Calculated properties

r2SCAN predicts that Li5Pd2As in P4/mmm, no. 123 has a ΔH_f of -0.5 eV per atom.
r2SCAN gives Mg3N2 in I4/mmm, no. 139 a ΔH_f of -0.7 eV per atom. In the lab, Mg3N2 (Ia-3) shows a formation enthalpy of -463.2 kJ/mol, or -0.9601 eV/atom (298 K).